At the binary-encounter-Bethe (BEB) theory on Hartree-Fock orbitals with an ωB97M-V threshold level, gaseous AlH2(AsH3) (name: (arsine)dihydridoaluminium) (remark: not checked against measurements) shows a total electron-impact ionization cross section at 8 eV of 0.510 Å², a total electron-impact ionization cross section at 10 eV of 1.15 Å², a total electron-impact ionization cross section at 12 eV of 1.87 Å², a total electron-impact ionization cross section at 15 eV of 3.26 Å², a total electron-impact ionization cross section at 20 eV of 5.81 Å² and a total electron-impact ionization cross section at 30 eV of 8.56 Å².
According to binary-encounter-Bethe (BEB) theory on Hartree-Fock orbitals with an ωB97M-V threshold, gaseous Co(NH2) (name: amidocobalt) (remark: not checked against measurements; Hartree-Fock's electronic state may differ from DFT's; spin-contaminated) has a total electron-impact ionization cross section at 8 eV of 0.107 Å², a total electron-impact ionization cross section at 10 eV of 0.537 Å², a total electron-impact ionization cross section at 12 eV of 1.09 Å², a total electron-impact ionization cross section at 15 eV of 1.88 Å², a total electron-impact ionization cross section at 20 eV of 3.06 Å² and a total electron-impact ionization cross section at 30 eV of 4.59 Å².
According to binary-encounter-Bethe (BEB) theory on Hartree-Fock orbitals with an ωB97M-V threshold, gaseous MnI(CO) (name: carbonyliodomanganese) (remark: not checked against measurements; Hartree-Fock's electronic state may differ from DFT's) has a total electron-impact ionization cross section at 8 eV of 0.0443 Å², a total electron-impact ionization cross section at 10 eV of 0.258 Å², a total electron-impact ionization cross section at 12 eV of 1.22 Å², a total electron-impact ionization cross section at 15 eV of 2.90 Å², a total electron-impact ionization cross section at 20 eV of 5.29 Å² and a total electron-impact ionization cross section at 30 eV of 8.42 Å².
At the binary-encounter-Bethe (BEB) theory on Hartree-Fock orbitals with an ωB97M-V threshold level, gaseous AsEt2 (name: diethylarsenic) (remark: not checked against measurements) shows a total electron-impact ionization cross section at 8 eV of 0.0552 Å², a total electron-impact ionization cross section at 10 eV of 0.505 Å², a total electron-impact ionization cross section at 12 eV of 1.31 Å², a total electron-impact ionization cross section at 15 eV of 2.84 Å², a total electron-impact ionization cross section at 20 eV of 6.24 Å² and a total electron-impact ionization cross section at 30 eV of 11.1 Å².
At the binary-encounter-Bethe (BEB) theory on Hartree-Fock orbitals with an ωB97M-V threshold level, gaseous BH(PH3) (name: hydrido(phosphine)boron) (remark: not checked against measurements) shows a total electron-impact ionization cross section at 8 eV of 0.143 Å², a total electron-impact ionization cross section at 10 eV of 0.741 Å², a total electron-impact ionization cross section at 12 eV of 1.32 Å², a total electron-impact ionization cross section at 15 eV of 2.11 Å², a total electron-impact ionization cross section at 20 eV of 3.79 Å² and a total electron-impact ionization cross section at 30 eV of 6.01 Å².
At the binary-encounter-Bethe (BEB) theory on Hartree-Fock orbitals with an ωB97M-V threshold level, gaseous W(CO)4(PH3) (name: tetracarbonyl(phosphine)tungsten) (remark: not checked against measurements; Hartree-Fock's electronic state may differ from DFT's) shows a total electron-impact ionization cross section at 8 eV of 0.187 Å², a total electron-impact ionization cross section at 10 eV of 1.43 Å², a total electron-impact ionization cross section at 12 eV of 2.62 Å², a total electron-impact ionization cross section at 15 eV of 4.22 Å², a total electron-impact ionization cross section at 20 eV of 7.70 Å² and a total electron-impact ionization cross section at 30 eV of 13.9 Å².
At the binary-encounter-Bethe (BEB) theory on Hartree-Fock orbitals with an ωB97M-V threshold level, gaseous ZrF2(NMe2) (name: (dimethylamido)difluorozirconium) (remark: not checked against measurements; Hartree-Fock's electronic state may differ from DFT's) shows a total electron-impact ionization cross section at 8 eV of 0.218 Å², a total electron-impact ionization cross section at 10 eV of 0.583 Å², a total electron-impact ionization cross section at 12 eV of 1.11 Å², a total electron-impact ionization cross section at 15 eV of 1.94 Å², a total electron-impact ionization cross section at 20 eV of 4.22 Å² and a total electron-impact ionization cross section at 30 eV of 8.20 Å².
According to binary-encounter-Bethe (BEB) theory on Hartree-Fock orbitals with an ωB97M-V threshold, gaseous LaHEt2 (name: diethylhydridolanthanum) (remark: not checked against measurements; Hartree-Fock's electronic state may differ from DFT's) has a total electron-impact ionization cross section at 8 eV of 0.0568 Å², a total electron-impact ionization cross section at 10 eV of 1.36 Å², a total electron-impact ionization cross section at 12 eV of 2.81 Å², a total electron-impact ionization cross section at 15 eV of 4.95 Å², a total electron-impact ionization cross section at 20 eV of 8.87 Å² and a total electron-impact ionization cross section at 30 eV of 14.0 Å².
At the binary-encounter-Bethe (BEB) theory on Hartree-Fock orbitals with an ωB97M-V threshold level, gaseous Si(iPr)3 (name: triisopropylsilicon) (remark: not checked against measurements) shows a total electron-impact ionization cross section at 8 eV of 0.300 Å², a total electron-impact ionization cross section at 10 eV of 0.746 Å², a total electron-impact ionization cross section at 12 eV of 1.49 Å², a total electron-impact ionization cross section at 15 eV of 3.68 Å², a total electron-impact ionization cross section at 20 eV of 9.84 Å² and a total electron-impact ionization cross section at 30 eV of 18.9 Å².
At the binary-encounter-Bethe (BEB) theory on Hartree-Fock orbitals with an ωB97M-V threshold level, gaseous In(tBu)2 (name: bis(tert-butyl)indium) (remark: not checked against measurements) shows a total electron-impact ionization cross section at 8 eV of 0.464 Å², a total electron-impact ionization cross section at 10 eV of 1.26 Å², a total electron-impact ionization cross section at 12 eV of 2.10 Å², a total electron-impact ionization cross section at 15 eV of 4.29 Å², a total electron-impact ionization cross section at 20 eV of 9.79 Å² and a total electron-impact ionization cross section at 30 eV of 17.9 Å².
According to binary-encounter-Bethe (BEB) theory on Hartree-Fock orbitals with an ωB97M-V threshold, gaseous Ru(CO)3(PMe3) (name: tricarbonyl(trimethylphosphine)ruthenium) (remark: not checked against measurements; Hartree-Fock's electronic state may differ from DFT's) has a total electron-impact ionization cross section at 8 eV of 0.145 Å², a total electron-impact ionization cross section at 10 eV of 0.746 Å², a total electron-impact ionization cross section at 12 eV of 1.77 Å², a total electron-impact ionization cross section at 15 eV of 3.56 Å², a total electron-impact ionization cross section at 20 eV of 8.03 Å² and a total electron-impact ionization cross section at 30 eV of 15.9 Å².
At the binary-encounter-Bethe (BEB) theory on Hartree-Fock orbitals with an ωB97M-V threshold level, gaseous HfMe2 (name: dimethylhafnium) (remark: not checked against measurements; Hartree-Fock's electronic state may differ from DFT's; the spin-orbit correction may lower a closed shell slightly too much) shows a total electron-impact ionization cross section at 8 eV of 0.679 Å², a total electron-impact ionization cross section at 10 eV of 1.63 Å², a total electron-impact ionization cross section at 12 eV of 2.61 Å², a total electron-impact ionization cross section at 15 eV of 4.12 Å², a total electron-impact ionization cross section at 20 eV of 6.88 Å² and a total electron-impact ionization cross section at 30 eV of 10.0 Å².